Simulation summary

Sc2W3O12 (Pbcn) | r2SCAN with independent particles and HSE06's gap, where absorption reaches 1 per μm (remark: by direct transitions alone, 0.12 eV above the indirect gap) | photon energy at α = 1 × 10⁴ cm⁻¹: 5.89 eV
Mg3ReH7 (P63/mmc, No. 194) | r2SCAN with independent particles and HSE06's gap, where absorption reaches 1 per μm (remark: by direct transitions alone, 0.13 eV above the indirect gap) | photon energy at α = 1 × 10⁴ cm⁻¹: 3.79 eV